Simulation summary

AlC4O2F2 (P-1) / HSE06 / calculated Eg 0.00 eV